Simulation summary

crystal	symmetry	method	result
Cl$_4$Li$_2$V	Imma	r²SCAN+U	current spin polarization P (maximized over direction) 0.0 %; maximal altermagnetic spin-splitting energy 0.00 eV; average AM spin splitting 0.000 eV; energy gain of the most stable altermagnetic configuration over the lowest non-altermagnetic one -0.6 meV per magnetic atom
Ga$_5$Os$_3$Y$_4$	Amm2	r2SCAN	ρ$_{calc}$ 9.66 g/cc; cohesive energy 5.15 eV/atom; DOS at E$_F$ 0.645 per eV per atom
CrCsF$_6$Ga	P4$_1$	r²SCAN+rVV10	calculated E$_g$^dir 1.22 eV
hexagonal B2 Er1 Ir3	P6/mmm, No. 191	PBE	formation energy -0.7 eV/atom
C$_2$MnSc	P4/nmm	r2SCAN	ρ$_{calc}$ 4.82 g/cc; cohesive energy 5.91 eV/atom; DOS at E$_F$ 0.212 per eV per atom
F$_6$HLu$_2$Na	P1	HSE06	calculated energy band gap 6.4 eV
AlAuLi$_2$	F$\bar{4}$3m	derived from the RPA on formation and cohesion (on PBEsol's orbitals)	RPA-calculated energy of formation per atom of lithium -0.97 eV
CrGa$_2$O$_8$Re	Cmmm	r2SCAN	calculated energy band gap 0.1 eV
P$_2$PbSe$_6$Sr	P2$_1$	r²SCAN+rVV10	net magnetic moment μ 0.0 μ_B/atom
CuF$_4$Na$_2$	I4/mmm	r2SCAN	max. atomic moment 0.66 μ_B; μ_0M_s 0.00 T; Fermi-level spin polarization magnitude 0.0 %; energy change from FM to the most stable non-FM ordering -43 meV per magnetic atom
InPt	P6/mmm	r2SCAN	volume per atom 21 Å³ per atom
Ac$_2$CuFeO$_6$	R$\bar{3}$	r2SCAN	formation energy -2.6 eV/atom